{"compound": "H_i in a-In-Sn-Zn-O (In:Sn:Zn = 1:1:1)", "system": "150-atom sample no. 4", "method": "HSE06 + transition-state theory with r²SCAN prefactors", "remark": "a learned potential made the glass; the activation energy is too high, to judge by measurements on In-Ga-Zn oxides", "activation energy of the defect's diffusivity at charge +1, 100 to 400 °C [eV]": 1.32, "log10 of the diffusion prefactor in cm²/s (charge +1, 100 to 400 °C)": -1.1}
{"compound": "H_i in a-In-Ga-Zn-O (In:Ga:Zn = 1:4:1)", "system": "174-atom sample no. 6", "method": "r²SCAN + transition-state theory", "remark": "a learned potential made the glass; the activation energy is too high, to judge by measurements", "activation energy of the defect's diffusivity at charge +1, 100 to 400 °C [eV]": 1.32, "log10 of the diffusion prefactor in cm²/s (charge +1, 100 to 400 °C)": -1.1}